DFT results

Formula	Symmetry	Theory	Remark	Heat of formation [eV/atom]
rhombohedral H<sub>4</sub>PbNCl<sub>3</sub>	R3	DFT (LDA)	doubtful: it includes the strain energy of another functional's geometry	-1.0